r2SCAN+U run on Cu2NiF8 (P21/c) finished: average spin moment per Ni atom including induced moments = 2 μ_B
r2SCAN run on Sc2Ti2BiSb (#107) finished: average spin moment per Ti atom including induced moments = 1.72 μ_B
r2SCAN+rVV10 run on Pb3TcO6 (#36) finished: average spin moment per Tc atom including induced moments = 1 μ_B
r2SCAN run on Rb3OsO5 (#63) finished: average spin moment per Os atom including induced moments = 1 μ_B
r2SCAN+U run on Ag2CuP2O7 (C2/c) finished: average spin moment per Cu atom including induced moments = 1 μ_B
r2SCAN run on CaTi2IrO8 (#65) finished: average spin moment per Ir atom including induced moments = 2.31 μ_B
r2SCAN run on Nb6VCr (#139) finished: average spin moment per V atom including induced moments = 1.72 μ_B, average spin moment per Cr atom including induced moments = 1.57 μ_B
r2SCAN+U+rVV10 run on copper hydroxide fluoride (Cu(OH)F) (#14) finished: average spin moment per Cu atom including induced moments = 1 μ_B
r2SCAN run on MoCr4Pt (#216) (remark: With all its spins parallel, the crystal lies 5.5 meV per spin above this order in r2SCAN, which is far less than in the model. So its spins don't follow the model, and none of these values can be relied on) finished: average spin moment per Cr atom including induced moments = 0.77 μ_B
r2SCAN+U run on Rb2TlNiF6 (#148) finished: average spin moment per Ni atom including induced moments = 2 μ_B
r2SCAN+rVV10 run on K3Tl3AgBr8 (#12) finished: average spin moment per Ag atom including induced moments = 1 μ_B
r2SCAN+U run on Y2Be2FeSi2O10 (P21/c) finished: average spin moment per Fe atom including induced moments = 4 μ_B
r2SCAN+U run on ScWO4 (Cmmm) finished: average spin moment per W atom including induced moments = 1 μ_B
r2SCAN+U run on CeCrZrO6 (#102) finished: average spin moment per Cr atom including induced moments = 2 μ_B
r2SCAN+U+rVV10 run on NiNCl2 (#12) finished: average spin moment per Ni atom including induced moments = 2 μ_B
r2SCAN run on Li4RhSiO6 (#5) finished: average spin moment per Rh atom including induced moments = 1 μ_B
r2SCAN+U run on Cu2FeScO4 (#164) finished: average spin moment per Fe atom including induced moments = 5 μ_B
r2SCAN run on Li6MnS4 (P42/nmc) finished: average spin moment per Mn atom including induced moments = 5 μ_B
r2SCAN run on HgRhF6 (#148) finished: average spin moment per Rh atom including induced moments = 1 μ_B
r2SCAN+U run on Pb2TiVO6 (#107) finished: average spin moment per V atom including induced moments = 1 μ_B
r2SCAN+U run on ZnVP2O7 (#2) finished: average spin moment per V atom including induced moments = 3 μ_B
r2SCAN+U run on Li2EuGeSe4 (#121) finished: average spin moment per Eu atom including induced moments = 6.99 μ_B
r2SCAN run on Ce4FeO10 (#13) finished: average spin moment per Fe atom including induced moments = 4.28 μ_B
r2SCAN run on Ra2CaReO6 (#225) finished: average spin moment per Re atom including induced moments = 0.99 μ_B
r2SCAN+U run on SrCrReO6 (#149) finished: average spin moment per Cr atom including induced moments = 3 μ_B
r2SCAN+U run on Ra2EuTeO6 (#225) finished: average spin moment per Eu atom including induced moments = 6.99 μ_B
r2SCAN+U run on Ag3CoF6 (#14) finished: average spin moment per Co atom including induced moments = 4 μ_B
r2SCAN run on V4MoFe (#123) finished: average spin moment per Fe atom including induced moments = 1.87 μ_B
r2SCAN run on Ba3CoON2 (#123) finished: average spin moment per Co atom including induced moments = 3 μ_B
r2SCAN run on AgMnS2 (#2) finished: average spin moment per Mn atom including induced moments = 3.92 μ_B
r2SCAN+U run on Ba3CuPtO6 (#15) finished: average spin moment per Cu atom including induced moments = 1 μ_B
r2SCAN+U run on Li2MnV(PO4)2 (#11) finished: average spin moment per Mn atom including induced moments = 5 μ_B, average spin moment per V atom including induced moments = 3 μ_B